A (100) slab of NbTa2TiC4 (I-4m2) (6.6 Å thick film) was studied in r2SCAN+SOC (remark: doubtful: it includes the strain energy of another functional's geometry), where its surface energy equals 1.64 J/m².